{"compound": "ZrPd2Si3 (zirconium palladium silicide)", "space_group": "I4/mmm", "system": "at the lattice parameters of ZrNi2Si3", "method": "r2SCAN", "electronic density of states near the Fermi level (within about 0.4 eV) [states/eV per atom]": 0.282}
{"compound": "HfZr6In", "space_group": "Amm2", "system": "-0.8% uniaxial strain along [001]", "method": "HSE12s", "electronic density of states near the Fermi level (within about 0.4 eV) [states/eV per atom]": 0.995}
{"compound": "BaV3O8 (barium vanadium oxide)", "space_group": "C2/m", "system": "at the lattice parameters of CaV3O8", "method": "PBEsol", "electronic density of states near the Fermi level (within about 0.4 eV) [states/eV per atom]": 0.304, "spin polarisation of the electronic states near the Fermi level [%]": 67.55, "maximum local spin moment [Bohr magnetons]": 0.761}
{"compound": "C4H8N2Te4", "space_group": "C2/m", "method": "rVV10", "electronic density of states near the Fermi level (within about 0.4 eV) [states/eV per atom]": 0.101}
{"compound": "VNiSi (vanadium nickel silicide)", "space_group": "Pnma", "system": "biaxially strained by -2% in the (010) plane", "method": "rMS-RPBEl", "electronic density of states near the Fermi level (within about 0.4 eV) [states/eV per atom]": 0.755}
{"compound": "intermetallic WCo6Al5", "space_group": "Cmmm", "system": "NM calculation", "method": "v2-sregTM", "electronic density of states near the Fermi level (within about 0.4 eV) [states/eV per atom]": 0.804}
{"compound": "BaNbO3", "space_group": "P63/mmc", "method": "PBEsol", "electronic density of states near the Fermi level (within about 0.4 eV) [states/eV per atom]": 0.224}
{"compound": "PbCu2O3 (lead copper oxide)", "space_group": "Pmmn", "method": "LDA", "electronic density of states near the Fermi level (within about 0.4 eV) [states/eV per atom]": 0.344}
{"compound": "intermetallic Nb15V", "space_group": "Cmmm", "system": "[001]–[100] shear strain: +2.25%", "method": "WC", "electronic density of states near the Fermi level (within about 0.4 eV) [states/eV per atom]": 1.432}
{"compound": "Y2C3", "space_group": "I-43d", "method": "vdW-DF3-opt1", "electronic density of states near the Fermi level (within about 0.4 eV) [states/eV per atom]": 0.356}
{"compound": "CoAu2SnIn", "space_group": "P3m1", "system": "no spin", "method": "r2SCAN", "electronic density of states near the Fermi level (within about 0.4 eV) [states/eV per atom]": 0.701}
{"compound": "ordered TaMoS3.5Te0.5", "space_group": "P3m1", "system": "uniaxial strain ∥ [1-100]: +1%", "method": "vdW-DF-C09", "electronic density of states near the Fermi level (within about 0.4 eV) [states/eV per atom]": 0.362}